Relaxed structures from a DFT study of N on O's site near the interface of Al2O3 on GaN(0001)

They can include metastable forms and reference structures, such as a clean host or a free molecule. Learned potentials proposed many of the starting structures, and made any amorphous part.

A periodic cell (Al52Ga75H4N76O78, charge -1), relaxed in r2SCAN:
285
Lattice="11.4785 0 0 -0.4415 11.47 0 -0.3313 -0.3754 23.6772" pbc="T T T"
N 7.865 5.502 0.046
N 0.793 10.091 0.035
N 8.743 2.46 0.112
N 2.528 4.004 0.08
N 10.954 4.791 0.112
N 6.541 0.176 0.233
N 0.338 1.69 0.189
N 4.751 6.268 0.171
N 1.687 7.065 0.248
N 6.966 8.556 0.153
N 3.908 9.369 0.189
N 10.047 7.835 0.289
N 9.155 10.889 0.284
Ga 5.16 1.486 0.675
Ga 2.161 2.196 0.701
Ga 7.357 3.741 0.674
Ga 2.545 10.629 0.74
Ga 8.303 0.735 0.849
Ga 10.478 3.016 0.762
Ga 4.312 4.472 0.75
Ga 1.224 5.244 0.791
Ga 9.581 6.006 0.8
Ga 6.557 6.752 0.772
Ga 3.485 7.576 0.814
Ga 0.345 8.36 0.828
Ga 5.672 9.83 0.825
Ga 10.967 11.339 0.793
Ga 8.687 9.084 0.884
N 5.187 1.446 2.666
N 2.114 2.205 2.672
N 10.506 2.977 2.716
N 7.398 3.732 2.674
N 4.309 4.494 2.714
N 1.23 5.268 2.737
N 6.532 6.791 2.732
N 2.542 10.627 2.707
N 10.956 11.379 2.736
N 8.29 0.696 2.776
N 9.616 6.019 2.751
N 3.439 7.567 2.753
N 0.357 8.335 2.764
N 8.726 9.095 2.807
N 5.651 9.859 2.762
Ga 3.433 0.94 3.343
Ga 5.642 3.22 3.333
Ga 6.51 0.19 3.368
Ga 0.356 1.701 3.357
Ga 8.73 2.489 3.367
Ga 2.55 3.981 3.358
Ga 10.946 4.753 3.385
Ga 7.843 5.503 3.358
Ga 4.764 6.277 3.357
Ga 1.675 7.047 3.391
Ga 10.063 7.807 3.388
Ga 6.959 8.572 3.405
Ga 3.87 9.361 3.37
Ga 0.798 10.116 3.401
Ga 9.183 10.888 3.397
N 6.52 0.186 5.316
N 3.425 0.94 5.302
N 0.351 1.695 5.314
N 8.742 2.473 5.322
N 5.645 3.228 5.293
N 2.541 3.986 5.316
N 10.946 4.75 5.338
N 7.85 5.519 5.308
N 4.761 6.293 5.309
N 1.666 7.045 5.339
N 10.067 7.811 5.336
N 6.97 8.59 5.345
N 3.867 9.36 5.32
N 0.786 10.109 5.344
N 9.189 10.885 5.343
Ga 4.315 4.502 5.928
Ga -0.084 -0.08 5.997
Ga 8.292 0.685 5.962
Ga 5.187 1.452 5.952
Ga 2.106 2.205 5.979
Ga 10.511 2.963 5.978
Ga 7.409 3.74 5.953
Ga 1.228 5.263 5.991
Ga 9.612 6.027 5.962
Ga 6.533 6.797 5.951
Ga 3.434 7.57 5.954
Ga 0.348 8.324 5.99
Ga 8.75 9.095 5.974
Ga 5.636 9.872 5.957
Ga 2.547 10.633 5.977
N 8.298 0.672 7.91
N 5.175 1.456 7.895
N 2.097 2.207 7.938
N 10.52 2.948 7.932
N 7.417 3.742 7.899
N 4.313 4.515 7.867
N 9.607 6.026 7.905
N 6.544 6.815 7.891
N 3.43 7.577 7.9
N 0.35 8.317 7.939
N 8.771 9.095 7.919
N 5.634 9.883 7.898
N 2.535 10.635 7.923
N -0.069 -0.089 7.951
N 1.219 5.263 7.957
Ga 6.515 0.205 8.549
Ga 8.74 2.454 8.546
Ga 5.635 3.242 8.509
Ga 4.772 6.301 8.495
Ga 6.982 8.62 8.511
Ga 3.866 9.37 8.542
Ga 3.421 0.939 8.593
Ga 0.352 1.676 8.643
Ga 2.575 3.984 8.557
Ga 10.899 4.747 8.567
Ga 7.847 5.531 8.561
Ga 1.68 7.06 8.582
Ga 10.069 7.788 8.588
Ga 0.794 10.087 8.622
Ga 9.199 10.883 8.582
N 5.631 3.267 10.428
N 4.789 6.322 10.41
N 6.995 8.673 10.435
N 6.495 0.25 10.486
N 3.396 0.939 10.545
N 8.74 2.454 10.479
N 2.603 3.988 10.516
N 10.859 4.74 10.518
N 7.82 5.537 10.517
N 10.072 7.754 10.535
N 3.857 9.389 10.477
N 9.226 10.891 10.525
N 0.351 1.648 10.639
N 1.701 7.037 10.558
N 0.807 10.026 10.582
Ga 1.207 5.222 10.992
Ga 7.392 3.725 11.056
Ga 4.382 4.568 11.106
Ga 6.519 6.875 11.073
Ga 3.498 7.595 11.088
Ga 8.779 9.112 11.094
Ga 5.641 9.926 11.058
Ga 8.282 0.672 11.175
Ga 5.161 1.523 11.155
Ga 2.127 2.232 11.238
Ga 10.472 2.939 11.16
Ga 2.543 10.623 11.218
Ga 9.544 6.018 11.28
Ga 0.34 8.242 11.266
Ga -0.503 11.28 11.307
H 8.303 0.604 12.706
O 0.911 5.043 12.778
O 6.645 7.415 12.817
O 4.852 1.899 12.924
O 7.315 3.382 12.873
O 4.768 4.777 12.944
O 3.957 7.542 12.855
O 9.102 8.983 12.919
O 5.378 10.011 12.875
O 1.83 2.507 13.074
O 10.368 2.997 13.091
O 9.05 6.132 13.137
O -0.228 10.732 13.101
O 2.574 10.854 13.102
O 0.209 7.882 13.152
Al 8.184 7.688 13.668
Al 5.585 3.296 13.752
Al 0.464 3.646 13.822
Al 5.338 8.379 13.799
Al 8.701 2.9 13.901
Al 3.991 6.113 13.944
Al 0.869 6.39 13.933
Al 4.197 10.888 13.922
Al 10.599 9.214 14.065
Al 1.145 11.16 14.33
Al 2.776 2.429 14.59
O 8.639 1.314 14.745
N 2.411 6.119 14.774
O -0.313 5.244 14.86
Al 9.345 5.725 14.921
O 7.006 8.639 14.851
O 5.509 0.472 15.025
O 4.142 3.496 15.027
O 5.161 6.891 15.011
O 4.263 9.42 14.963
O 9.654 7.619 15.11
O 0.397 0.786 15.186
O 6.675 2.968 15.216
O 8.977 4.005 15.203
O 9.454 10.242 15.222
O 2.995 0.766 15.253
O 0.724 9.646 15.251
Al 10.129 0.5 15.367
O 1.294 3.148 15.403
Al 7.007 1.17 15.592
O 7.543 5.937 15.672
Al 7.976 9.645 15.957
Al 6.518 7.327 16.113
Al 7.457 4.218 16.294
Al 4.47 0.848 16.503
Al 2.366 6.459 16.507
Al -0.156 5.052 16.649
Al 4.048 9.133 16.643
O 7.25 11.096 16.566
Al 0.585 1.957 16.655
Al 4.305 3.969 16.735
O 10.292 1.416 16.859
O 2.563 8.206 16.908
Al 0.985 9.122 16.91
O 9.72 5.817 16.988
Al 9.634 7.603 17.023
O 0.725 6.445 17.104
O 7.983 8.276 17.096
O 6.127 1.441 17.21
O 3.792 2.369 17.319
O 5.327 8.05 17.344
O 5.904 4.516 17.361
O 10.772 8.906 17.445
O -0.073 3.532 17.543
O 3.221 5.207 17.486
O 3.959 10.741 17.451
O 8.481 3.814 17.794
Al 9.556 2.465 18.04
Al 7.132 0.375 18.08
O 1.463 1.388 18.136
O 1.559 9.875 18.504
Al 9.057 5.359 18.705
O 8.473 1.192 18.776
Al 3.318 2.332 19.011
O 9.701 7.228 19.025
Al 5.07 7.675 19.056
Al 10.256 9.286 19.128
Al 1.51 -0.014 19.225
Al 5.892 4.641 19.181
Al 4.072 10.649 19.342
O 5.889 10.799 19.251
O -0.646 11.007 19.339
Al 0.298 3.448 19.403
O 2.126 3.663 19.391
Al 2.928 5.319 19.378
O 3.751 8.81 19.447
O 8.666 10.119 19.36
O 10.543 2.184 19.531
O 10.686 4.942 19.505
O 4.661 6.013 19.456
O 1.693 6.64 19.543
O 3.388 0.608 19.609
Al 9.842 0.492 19.683
O 4.821 3.276 19.69
O 7.526 5.214 19.713
Al 1.947 8.444 19.657
Al -0.177 6.66 19.805
O 6.491 8.096 19.942
Al 7.094 9.693 19.866
O 0.117 8.505 20.086
O 1.571 -0.264 21.154
O 0.528 3.6 21.332
O 3.055 5.122 21.319
O 3.98 10.629 21.331
O 9.31 0.624 21.421
O 6.726 2.074 21.361
O 2.038 8.67 21.481
O 3.411 2.283 21.556
Al 5.244 2.946 21.566
O 8.951 3.857 21.587
O 5.811 4.768 21.563
O 10.797 6.328 21.566
O 7.229 9.761 21.64
Al 3.167 0.457 21.676
Al 7.599 5.133 21.651
O 8.021 6.922 21.731
O 10.019 9.264 21.74
O 4.831 7.645 21.76
Al 0.471 9.596 21.758
Al 8.345 2.131 21.899
Al 2.233 3.637 21.861
Al 10.603 4.526 21.893
Al 6.629 8.069 21.887
Al 4.482 5.897 21.98
Al 3.667 9.01 22.007
Al 9.633 7.525 22.137
Al 8.756 10.474 22.142
H -0.011 1.295 22.844
H 6.243 -0.226 22.888
H 1.351 6.718 22.904
N 3.094 0.513 23.655
N 5.261 2.867 23.659

A periodic cell (Al52Ga75H4N76O78, charge -1), relaxed in r2SCAN:
285
Lattice="11.4785 0 0 -0.4415 11.47 0 -0.3313 -0.3754 23.6772" pbc="T T T"
N 7.867 5.497 0.046
N 0.8 10.084 0.038
N 8.745 2.457 0.117
N 2.533 4.002 0.059
N 10.956 4.784 0.116
N 6.545 0.171 0.233
N 0.342 1.686 0.188
N 4.755 6.263 0.18
N 6.97 8.554 0.156
N 3.911 9.362 0.187
N 1.691 7.06 0.25
N 10.047 7.833 0.301
N 9.159 10.892 0.284
Ga 5.163 1.481 0.671
Ga 2.166 2.196 0.691
Ga 7.358 3.738 0.676
Ga 4.313 4.464 0.745
Ga 2.551 10.624 0.74
Ga 10.483 3.01 0.766
Ga 1.231 5.236 0.785
Ga 9.583 6.001 0.802
Ga 6.562 6.749 0.776
Ga 3.487 7.572 0.818
Ga 0.348 8.354 0.832
Ga 5.673 9.826 0.825
Ga 10.973 11.335 0.793
Ga 8.305 0.732 0.852
Ga 8.689 9.086 0.888
N 5.192 1.44 2.663
N 2.12 2.201 2.665
N 10.511 2.971 2.718
N 7.403 3.728 2.675
N 4.313 4.488 2.71
N 1.236 5.261 2.733
N 6.539 6.787 2.734
N 2.548 10.621 2.706
N 10.962 11.373 2.736
N 8.295 0.691 2.778
N 9.621 6.013 2.753
N 3.444 7.562 2.755
N 0.363 8.329 2.767
N 8.731 9.092 2.809
N 5.656 9.854 2.762
Ga 3.439 0.936 3.34
Ga 5.647 3.214 3.331
Ga 6.515 0.185 3.368
Ga 0.364 1.696 3.355
Ga 8.735 2.485 3.369
Ga 2.555 3.975 3.357
Ga 10.953 4.748 3.384
Ga 7.848 5.497 3.36
Ga 4.77 6.271 3.356
Ga 1.681 7.04 3.391
Ga 10.067 7.802 3.389
Ga 6.964 8.568 3.406
Ga 3.876 9.356 3.371
Ga 0.804 10.111 3.401
Ga 9.189 10.885 3.398
N 6.528 0.18 5.315
N 3.432 0.934 5.299
N 0.359 1.689 5.312
N 8.749 2.467 5.322
N 5.653 3.221 5.291
N 2.549 3.98 5.314
N 10.953 4.745 5.336
N 7.857 5.512 5.309
N 4.769 6.287 5.308
N 1.673 7.038 5.338
N 10.073 7.806 5.336
N 6.977 8.585 5.346
N 3.875 9.354 5.32
N 0.793 10.103 5.343
N 9.197 10.88 5.344
Ga 5.194 1.446 5.949
Ga 4.324 4.496 5.926
Ga -0.076 -0.086 5.996
Ga 8.3 0.679 5.963
Ga 2.113 2.199 5.977
Ga 10.519 2.957 5.976
Ga 7.417 3.734 5.955
Ga 1.235 5.257 5.989
Ga 9.619 6.021 5.962
Ga 6.54 6.791 5.952
Ga 3.442 7.563 5.953
Ga 0.355 8.318 5.989
Ga 8.757 9.09 5.975
Ga 5.644 9.867 5.957
Ga 2.553 10.627 5.975
N -0.06 -0.098 7.949
N 8.309 0.665 7.911
N 5.184 1.448 7.892
N 2.107 2.199 7.935
N 10.529 2.941 7.929
N 7.426 3.735 7.901
N 4.325 4.508 7.865
N 9.615 6.019 7.904
N 6.554 6.81 7.892
N 3.44 7.57 7.898
N 0.359 8.31 7.939
N 8.78 9.09 7.92
N 5.644 9.878 7.898
N 2.542 10.627 7.92
N 1.228 5.256 7.954
Ga 6.526 0.199 8.548
Ga 8.751 2.447 8.547
Ga 5.645 3.233 8.509
Ga 2.586 3.978 8.549
Ga 4.783 6.295 8.494
Ga 6.991 8.615 8.514
Ga 3.875 9.364 8.539
Ga 3.432 0.928 8.588
Ga 0.359 1.667 8.639
Ga 10.908 4.74 8.565
Ga 7.856 5.525 8.564
Ga 1.69 7.054 8.579
Ga 10.077 7.782 8.587
Ga 0.802 10.08 8.623
Ga 9.21 10.877 8.586
N 5.642 3.254 10.429
N 4.802 6.315 10.41
N 7.005 8.669 10.438
N 6.508 0.247 10.484
N 3.409 0.925 10.538
N 8.755 2.447 10.48
N 2.617 3.981 10.507
N 10.87 4.733 10.516
N 7.83 5.53 10.521
N 10.08 7.747 10.533
N 3.868 9.383 10.471
N 9.239 10.886 10.53
N 0.359 1.637 10.632
N 1.714 7.029 10.555
N 0.814 10.018 10.584
Ga 1.22 5.213 10.985
Ga 7.405 3.716 11.055
Ga 4.396 4.56 11.098
Ga 6.531 6.872 11.078
Ga 3.511 7.592 11.083
Ga 8.791 9.107 11.097
Ga 5.649 9.925 11.057
Ga 8.294 0.666 11.18
Ga 5.168 1.512 11.153
Ga 2.137 2.219 11.21
Ga 10.487 2.932 11.161
Ga 2.551 10.61 11.221
Ga 9.557 6.012 11.281
Ga 0.349 8.231 11.263
Ga -0.489 11.272 11.322
H 8.314 0.597 12.712
O 0.924 5.027 12.77
O 6.659 7.42 12.821
O 3.989 7.551 12.847
O 4.844 1.879 12.932
O 7.333 3.355 12.869
O 4.811 4.768 12.934
O 9.121 8.982 12.921
O 5.384 10.037 12.87
O 1.856 2.485 13.037
O 10.397 2.988 13.097
O 9.068 6.132 13.139
O 0.219 7.859 13.14
O -0.212 10.727 13.121
O 2.579 10.825 13.099
Al 5.61 3.278 13.749
Al 8.199 7.691 13.671
Al 0.51 3.624 13.81
Al 5.354 8.409 13.797
Al 8.727 2.903 13.905
Al 4.044 6.113 13.917
Al 0.903 6.38 13.919
Al 4.202 10.931 13.927
Al 10.616 9.2 14.078
Al 1.168 11.094 14.365
Al 2.832 2.379 14.53
N 2.458 6.087 14.731
O 8.68 1.32 14.756
O 7.021 8.656 14.846
O -0.271 5.258 14.874
Al 9.383 5.733 14.919
O 5.563 0.484 15.029
O 4.171 3.467 15.013
O 5.177 6.905 15.017
O 4.298 9.453 14.96
O 9.649 7.629 15.111
O 3.071 0.72 15.217
O 6.705 2.973 15.212
O 8.983 4.03 15.19
O 0.722 9.549 15.245
O 9.473 10.265 15.228
O 0.465 0.734 15.262
O 1.361 3.106 15.35
Al 10.185 0.521 15.387
Al 7.051 1.182 15.599
O 7.57 5.963 15.704
Al 7.993 9.666 15.946
Al 6.534 7.352 16.116
Al 7.461 4.238 16.28
Al 2.467 6.506 16.441
Al 4.513 0.859 16.501
Al 4.106 9.179 16.643
O 7.272 11.107 16.575
Al 0.648 2.023 16.662
Al 4.291 3.964 16.717
Al -0.07 5.195 16.662
O 10.333 1.562 16.816
O 0.749 6.731 16.913
O 2.679 8.211 16.89
Al 0.962 8.871 16.88
O 9.776 5.846 17.006
Al 9.605 7.624 17.026
O 7.974 8.305 17.099
O 6.161 1.465 17.216
O 3.801 2.363 17.313
O 5.891 4.516 17.343
O 5.364 8.079 17.352
O 10.726 8.923 17.447
O 0.141 3.677 17.528
O 3.178 5.203 17.461
O 4.006 10.766 17.47
O 8.491 3.846 17.781
Al 9.496 2.46 18.041
Al 7.129 0.365 18.084
O 1.5 1.416 18.161
O 1.54 9.803 18.468
Al 9.065 5.378 18.713
O 8.485 1.175 18.768
Al 3.302 2.312 19.001
O 9.682 7.227 19.051
Al 5.079 7.679 19.052
Al 10.272 9.315 19.123
Al 1.54 -0.053 19.179
Al 5.887 4.634 19.165
O 5.91 10.796 19.269
O -0.629 11.034 19.309
Al 0.32 3.48 19.379
O 2.157 3.666 19.438
Al 2.925 5.329 19.371
O 4.656 6.012 19.421
O 8.687 10.133 19.391
Al 4.096 10.642 19.36
O 10.546 2.224 19.476
O 10.688 4.959 19.51
O 1.653 6.633 19.487
O 3.76 8.807 19.462
O 3.396 0.583 19.604
Al 9.869 0.512 19.687
O 4.831 3.264 19.683
O 7.52 5.209 19.709
Al 1.946 8.439 19.653
Al -0.207 6.676 19.851
O 6.499 8.093 19.948
Al 7.115 9.684 19.873
O 0.106 8.51 20.104
O 1.584 -0.295 21.138
O 0.523 3.6 21.323
O 3.048 5.151 21.316
O 3.988 10.621 21.339
O 9.335 0.641 21.421
O 6.735 2.068 21.356
O 3.417 2.273 21.549
O 2.042 8.638 21.48
Al 5.248 2.937 21.553
O 8.951 3.856 21.586
O 5.806 4.766 21.561
Al 7.595 5.131 21.648
O 10.792 6.327 21.592
O 7.237 9.76 21.646
Al 3.167 0.446 21.671
O 8.021 6.918 21.735
Al 2.238 3.639 21.826
O 4.839 7.636 21.762
O 10.022 9.265 21.759
Al 0.479 9.582 21.763
Al 8.348 2.134 21.908
Al 10.603 4.519 21.899
Al 6.632 8.068 21.892
Al 4.483 5.893 21.995
Al 3.67 8.997 22.003
Al 8.764 10.482 22.141
Al 9.626 7.53 22.152
H -0.011 1.293 22.843
H 6.248 -0.234 22.889
H 1.36 6.716 22.907
N 3.096 0.507 23.651
N 5.266 2.861 23.654

A periodic cell (Al52Ga75H4N76O78, net moment 1 μB), relaxed in r2SCAN:
285
Lattice="11.4785 0 0 -0.4415 11.47 0 -0.3313 -0.3754 23.6772" pbc="T T T"
N 7.864 5.5 0.044
N 0.795 10.09 0.04
N 8.742 2.458 0.112
N 2.526 4.004 0.091
N 10.955 4.789 0.128
N 6.542 0.174 0.235
N 0.338 1.689 0.194
N 4.751 6.266 0.173
N 6.966 8.555 0.154
N 3.908 9.367 0.196
N 1.687 7.063 0.254
N 10.049 7.834 0.289
N 9.157 10.888 0.287
Ga 5.162 1.485 0.679
Ga 2.16 2.193 0.71
Ga 7.357 3.739 0.678
Ga 2.546 10.628 0.749
Ga 10.476 3.011 0.77
Ga 4.314 4.47 0.757
Ga 1.225 5.245 0.806
Ga 9.579 6.007 0.806
Ga 6.558 6.752 0.777
Ga 3.484 7.574 0.822
Ga 0.345 8.358 0.834
Ga 5.673 9.829 0.83
Ga 10.968 11.339 0.801
Ga 8.303 0.733 0.852
Ga 8.688 9.082 0.887
N 5.187 1.444 2.668
N 2.114 2.204 2.679
N 10.505 2.975 2.723
N 7.398 3.731 2.678
N 4.309 4.492 2.719
N 1.229 5.266 2.748
N 6.532 6.789 2.736
N 2.542 10.624 2.713
N 10.956 11.377 2.743
N 8.29 0.694 2.779
N 9.615 6.018 2.756
N 3.439 7.565 2.759
N 0.356 8.333 2.77
N 8.726 9.092 2.81
N 5.651 9.857 2.766
Ga 3.434 0.938 3.347
Ga 5.642 3.217 3.337
Ga 6.51 0.188 3.37
Ga 0.355 1.7 3.362
Ga 8.729 2.487 3.372
Ga 2.55 3.979 3.364
Ga 10.944 4.751 3.39
Ga 7.842 5.501 3.363
Ga 4.764 6.275 3.362
Ga 1.675 7.046 3.397
Ga 10.061 7.805 3.393
Ga 6.959 8.57 3.408
Ga 3.871 9.359 3.374
Ga 0.797 10.114 3.405
Ga 9.181 10.886 3.4
N 6.519 0.182 5.32
N 3.425 0.937 5.306
N 0.349 1.694 5.32
N 8.742 2.47 5.328
N 5.644 3.225 5.298
N 2.541 3.984 5.324
N 10.944 4.749 5.344
N 7.849 5.517 5.314
N 4.76 6.291 5.316
N 1.665 7.043 5.345
N 10.065 7.808 5.342
N 3.867 9.357 5.326
N 0.785 10.106 5.349
N 9.187 10.882 5.347
N 6.967 8.588 5.35
Ga 4.316 4.5 5.93
Ga 11.392 -0.083 5.994
Ga 8.29 0.682 5.963
Ga 5.187 1.448 5.951
Ga 2.105 2.202 5.978
Ga 10.51 2.962 5.981
Ga 7.408 3.738 5.954
Ga 1.226 5.261 5.991
Ga 9.611 6.024 5.966
Ga 6.532 6.795 5.953
Ga 3.433 7.568 5.955
Ga 0.346 8.321 5.991
Ga 8.747 9.093 5.975
Ga 5.635 9.87 5.962
Ga 2.547 10.63 5.978
N 8.293 0.669 7.915
N 5.175 1.45 7.898
N 2.098 2.202 7.939
N 10.519 2.951 7.941
N 7.416 3.739 7.903
N 4.314 4.512 7.875
N 9.607 6.021 7.915
N 6.542 6.813 7.897
N 3.426 7.575 7.905
N 0.348 8.314 7.945
N 8.765 9.092 7.923
N 5.631 9.881 7.909
N 2.535 10.63 7.927
N -0.073 -0.092 7.95
N 1.218 5.26 7.964
Ga 8.738 2.451 8.543
Ga 5.637 3.233 8.504
Ga 2.572 3.979 8.548
Ga 4.769 6.302 8.492
Ga 6.978 8.617 8.514
Ga 3.863 9.364 8.545
Ga 6.512 0.202 8.557
Ga 3.423 0.933 8.588
Ga 0.351 1.672 8.632
Ga 10.903 4.748 8.576
Ga 7.843 5.527 8.559
Ga 1.678 7.057 8.579
Ga 10.064 7.788 8.583
Ga 0.791 10.087 8.612
Ga 9.195 10.881 8.577
N 5.636 3.251 10.428
N 4.781 6.324 10.415
N 6.989 8.668 10.445
N 6.489 0.248 10.504
N 3.399 0.931 10.544
N 8.74 2.452 10.48
N 2.603 3.98 10.514
N 10.871 4.745 10.547
N 7.814 5.533 10.522
N 10.065 7.755 10.535
N 3.852 9.377 10.488
N 9.219 10.89 10.523
N 0.349 1.644 10.631
N 1.695 7.032 10.567
N 0.802 10.028 10.576
Ga 1.22 5.216 11.001
Ga 10.473 2.932 11.143
Ga 7.394 3.719 11.052
Ga 4.386 4.557 11.064
Ga 6.514 6.872 11.07
Ga 3.488 7.588 11.096
Ga 8.772 9.114 11.089
Ga 5.634 9.922 11.063
Ga 8.281 0.669 11.179
Ga 5.151 1.52 11.17
Ga 2.126 2.218 11.215
Ga 0.333 8.249 11.238
Ga 2.539 10.618 11.212
Ga 9.534 6.022 11.272
Ga -0.511 11.28 11.295
H 8.32 0.61 12.712
O 1.024 5.026 12.828
O 6.601 7.395 12.83
O 4.807 1.93 12.946
O 7.325 3.365 12.876
O 4.818 4.768 12.899
O 3.903 7.505 12.895
O 9.075 8.982 12.92
O 5.346 9.997 12.881
O 1.838 2.472 13.059
O 10.387 2.996 13.085
O 9.045 6.14 13.137
O 0.197 7.894 13.144
O -0.247 10.735 13.093
O 2.562 10.849 13.098
Al 5.617 3.302 13.74
Al 8.154 7.686 13.663
Al 0.491 3.588 13.798
Al 5.312 8.383 13.813
Al 8.727 2.9 13.89
Al 4.083 6.043 13.911
Al 0.77 6.403 13.902
Al 4.176 10.888 13.935
Al 10.568 9.232 14.059
Al 1.134 11.173 14.303
Al 2.832 2.429 14.55
O 8.644 1.331 14.757
N 2.419 6.221 14.762
O -0.307 5.256 14.854
Al 9.325 5.739 14.924
O 6.98 8.633 14.855
O 5.522 0.468 15.019
O 4.115 3.626 14.996
O 5.126 6.871 15.041
O 4.246 9.415 14.974
O 9.65 7.629 15.109
O 0.402 0.821 15.156
O 3.022 0.772 15.234
O 6.643 2.977 15.234
O 8.976 4.012 15.191
O 0.714 9.669 15.239
O 9.445 10.252 15.217
Al 10.135 0.507 15.368
O 1.345 3.177 15.378
Al 7.013 1.172 15.598
O 7.526 5.938 15.652
Al 7.966 9.646 15.951
Al 6.513 7.326 16.129
Al 7.46 4.218 16.299
Al 4.487 0.84 16.505
Al 0.611 1.967 16.642
Al 2.366 6.472 16.599
O 7.252 11.098 16.565
Al 4.344 3.976 16.734
Al -0.195 5.04 16.652
Al 4.05 9.145 16.662
O 10.319 1.402 16.864
O 2.545 8.217 16.855
Al 0.973 9.168 16.903
O 9.699 5.824 16.97
Al 9.626 7.611 17.032
O 0.716 6.418 17.073
O 7.97 8.273 17.089
O 6.136 1.437 17.214
O 3.81 2.378 17.28
O 5.314 8.045 17.348
O 5.924 4.53 17.376
O 10.772 8.912 17.438
O -0.064 3.52 17.52
O 3.238 5.207 17.465
O 3.962 10.747 17.456
O 8.498 3.81 17.783
Al 9.573 2.458 18.035
Al 7.144 0.374 18.086
O 1.503 1.388 18.114
O 1.562 9.877 18.492
Al 9.053 5.359 18.704
O 8.488 1.195 18.772
Al 3.298 2.327 18.97
O 9.702 7.232 19.006
Al 5.07 7.678 19.069
Al 10.264 9.297 19.129
Al 1.523 -0.009 19.225
Al 5.892 4.642 19.206
O 5.898 10.798 19.252
O -0.635 11.015 19.328
Al 0.3 3.464 19.404
O 2.121 3.669 19.359
Al 2.937 5.308 19.403
O 4.656 6.015 19.449
O 3.745 8.815 19.424
O 8.673 10.122 19.354
Al 4.082 10.656 19.357
O 10.562 2.187 19.525
O 10.7 4.955 19.457
O 1.703 6.643 19.51
O 3.393 0.614 19.604
Al 9.854 0.497 19.686
O 4.799 3.281 19.675
O 7.533 5.211 19.713
Al 1.946 8.45 19.663
Al -0.179 6.662 19.801
O 6.497 8.097 19.94
Al 7.105 9.693 19.87
O 0.121 8.501 20.077
O 1.577 -0.267 21.149
O 6.727 2.086 21.347
O 0.534 3.623 21.325
O 3.053 5.12 21.32
O 3.977 10.626 21.327
O 9.315 0.626 21.419
O 5.809 4.77 21.542
O 2.04 8.667 21.482
O 3.406 2.286 21.564
Al 5.237 2.942 21.564
O 8.961 3.858 21.587
O 10.789 6.319 21.553
O 7.237 9.76 21.64
Al 3.167 0.461 21.686
Al 7.603 5.132 21.658
O 8.023 6.922 21.729
O 10.026 9.264 21.736
O 4.829 7.646 21.751
Al 0.475 9.599 21.77
Al 8.344 2.133 21.9
Al 2.232 3.636 21.882
Al 10.606 4.524 21.922
Al 6.632 8.07 21.892
Al 4.482 5.897 21.987
Al 3.667 9.01 22.02
Al 9.634 7.524 22.139
Al 8.762 10.476 22.147
H -0.012 1.293 22.85
H 6.245 -0.23 22.89
H 1.352 6.713 22.911
N 3.095 0.511 23.659
N 5.262 2.867 23.657
